Computed values

At the r²SCANh level, orthorhombic HNTh in Pnma, orthorhombic shows a theoretical bandgap of 3.27 eV. At the r²SCAN+rVV10 level, rhombohedral IOTh in R-3m, rhombohedral shows a crystal density of 7.91 g cm⁻³ and an atomization energy per atom of 6.29 eV per atom. At the r²SCAN+U level, tetragonal CrO in P42/m, tetragonal shows a mean atomic volume of 11.1 Å³/atom. According to r²SCAN, Rb3Sb3As4 in R3 has a net magnetic moment μ of 0.00 μB per atom.